r2SCAN+rVV10 predicts that orthorhombic HfNiTe (Cmcm, no. 63) has an interband ε2 (0.5 eV) of 18, an interband ε2 (0.75 eV) of 8.6, an interband ε2 (1 eV) of 6.3, an interband ε2 (1.25 eV) of 6.7, an interband ε2 (1.5 eV) of 5.7 and an interband ε2 (2 eV) of 11.

DFT-r2SCAN predicts that tetragonal In₂Au₄K (I4/mcm, no. 140) has an interband ε2 (0.5 eV) of 98, an interband ε2 (0.75 eV) of 37, an interband ε2 (1 eV) of 25, an interband ε2 (1.25 eV) of 15, an interband ε2 (1.5 eV) of 12 and an interband ε2 (2 eV) of 13.

DFT-r2SCAN gives CsCl-type CdLa (Pm3̄m, no. 221) an interband ε2 (0.5 eV) of 27, an interband ε2 (0.75 eV) of 32, an interband ε2 (1 eV) of 35, an interband ε2 (1.25 eV) of 32, an interband ε2 (1.5 eV) of 23 and an interband ε2 (2 eV) of 18.

DFT-r2SCAN predicts that Sc5Rh6Sn (Cmmm) has an interband ε2 (0.5 eV) of 74, an interband ε2 (0.75 eV) of 49, an interband ε2 (1 eV) of 31, an interband ε2 (1.25 eV) of 27, an interband ε2 (1.5 eV) of 21 and an interband ε2 (2 eV) of 13.

DFT-r2SCAN gives tetragonal Al₃Pd₂Ir (P4/mmm, no. 123) an interband ε2 (3 eV) of 8.2 and an interband ε2 (5 eV) of 6.4.

DFT-r2SCAN gives orthorhombic BiTiZr (Cmcm, no. 63) an interband ε2 (3 eV) of 17 and an interband ε2 (5 eV) of 11.

DFT-r2SCAN gives hexagonal Mg₆La₂Ca (P6/mmm, no. 191) an interband ε2 (3 eV) of 6.7 and an interband ε2 (5 eV) of 3.7.

r2SCAN+rVV10 predicts that rhombohedral AmCsSe₂ (R3̄m, no. 166) has an interband ε2 (3 eV) of 1.3 and an interband ε2 (5 eV) of 5.5.

r2SCAN+rVV10 predicts that tetragonal Bi₃YLa₂ (I4/mmm, no. 139) has an interband ε2 (3 eV) of 13 and an interband ε2 (5 eV) of 10.

DFT-r2SCAN predicts that Zn3GaAl12 (P4/mmm) has an interband ε2 (3 eV) of 7.7 and an interband ε2 (5 eV) of 1.4.

DFT-r2SCAN gives tetragonal Ga₁₀CuLa₂ (I4/mmm, no. 139) an interband ε2 (0.5 eV) of 69, an interband ε2 (0.75 eV) of 46, an interband ε2 (1 eV) of 41, an interband ε2 (1.25 eV) of 35, an interband ε2 (1.5 eV) of 36 and an interband ε2 (2 eV) of 30.

DFT-r2SCAN predicts that monoclinic Ga₂InCa₂ (C2/m, no. 12) has an interband ε2 (3 eV) of 14 and an interband ε2 (5 eV) of 5.0.

DFT-r2SCAN predicts that SrMgRh4 (F-43m) has an interband ε2 (0.5 eV) of 65, an interband ε2 (0.75 eV) of 52, an interband ε2 (1 eV) of 59, an interband ε2 (1.25 eV) of 68, an interband ε2 (1.5 eV) of 38 and an interband ε2 (2 eV) of 14.

DFT-r2SCAN gives tetragonal HfGaSe (P4/nmm, no. 129) an interband ε2 (3 eV) of 9.5 and an interband ε2 (5 eV) of 12.

DFT-r2SCAN predicts that rhombohedral AlGa₂Ni₄Zr (R3̄m, no. 166) has an interband ε2 (3 eV) of 9.0 and an interband ε2 (5 eV) of 8.5.

DFT-r2SCAN predicts that Zr3ZnN (Cmcm) has an interband ε2 (3 eV) of 11 and an interband ε2 (5 eV) of 8.1.

DFT-r2SCAN predicts that FrAuGa (Cmce) has an interband ε2 (0.5 eV) of 19, an interband ε2 (0.75 eV) of 37, an interband ε2 (1 eV) of 22, an interband ε2 (1.25 eV) of 32, an interband ε2 (1.5 eV) of 14 and an interband ε2 (2 eV) of 12.

DFT-r2SCAN predicts that monoclinic GaRu₂La₂ (C2/c, no. 15) has an interband ε2 (0.5 eV) of 51, an interband ε2 (0.75 eV) of 32, an interband ε2 (1 eV) of 33, an interband ε2 (1.25 eV) of 33, an interband ε2 (1.5 eV) of 31 and an interband ε2 (2 eV) of 27.

DFT-r2SCAN predicts that monoclinic Au₉Ag₃Sr (C2/m, no. 12) has an interband ε2 (0.5 eV) of 94, an interband ε2 (0.75 eV) of 76, an interband ε2 (1 eV) of 44, an interband ε2 (1.25 eV) of 25, an interband ε2 (1.5 eV) of 17 and an interband ε2 (2 eV) of 8.6.

DFT-r2SCAN gives cubic AgFe₃N (Pm3̄m, no. 221) an interband ε2 (0.5 eV) of 39, an interband ε2 (0.75 eV) of 38, an interband ε2 (1 eV) of 23, an interband ε2 (1.25 eV) of 18, an interband ε2 (1.5 eV) of 20 and an interband ε2 (2 eV) of 19.

DFT-r2SCAN gives tetragonal HfAs₂ (P4/nmm, no. 129) an interband ε2 (3 eV) of 17 and an interband ε2 (5 eV) of 14.

DFT-r2SCAN predicts that tetragonal ordered Ba₀.₂₅Sr₀.₇₅In (P4/mmm, no. 123) has an interband ε2 (3 eV) of 5.0 and an interband ε2 (5 eV) of 4.2.

DFT-r2SCAN predicts that Fe2NiIr (Cmmm) has an interband ε2 (0.5 eV) of 79, an interband ε2 (0.75 eV) of 63, an interband ε2 (1 eV) of 49, an interband ε2 (1.25 eV) of 44, an interband ε2 (1.5 eV) of 41 and an interband ε2 (2 eV) of 39.

DFT-r2SCAN predicts that YCo6Sn6 (P6/mmm) has an interband ε2 (0.5 eV) of 49, an interband ε2 (0.75 eV) of 37, an interband ε2 (1 eV) of 28, an interband ε2 (1.25 eV) of 21, an interband ε2 (1.5 eV) of 20 and an interband ε2 (2 eV) of 21.